Computed values

Calculations on CaWO4 in I41/a (+1.5% biaxial strain in the (001) plane) with HSE06+BSE yield a binding energy of the lowest zero-momentum exciton of 1.458 eV, a spectral position of the lowest-energy bright exciton of 4.573 eV and a n(589 nm) with excitonic effects of 2.040. When unstrained CaWO4 (scheelite, I41/a) is measured, the refractive index is 1.93 (single crystal, at 589 nm, mean of the principal indices).

Calculations on HfO<sub>4</sub>Si in I4<sub>1</sub>/amd (-1% biaxial strain in the (100) plane) with HSE06+BSE (remark: doubtful: the k-points may have missed a band edge, or a crossing of bands) yield a binding energy of the lowest zero-momentum exciton of 1.048 eV.

Calculations on CaN<sub>2</sub>Si in I-42d with HSE06+BSE yield a binding energy of the lowest zero-momentum exciton of 0.517 eV, a spectral position of the lowest-energy bright exciton of 5.070 eV and a n(589 nm) with excitonic effects of 2.260.

With G0W0+BSE, we obtain for As<sub>2</sub>BaO<sub>11</sub>Ta<sub>2</sub> in R-3m a binding energy of the lowest zero-momentum exciton of 0.633 eV, a spectral position of the lowest-energy bright exciton of 4.698 eV and a n(589 nm) with excitonic effects of 1.929.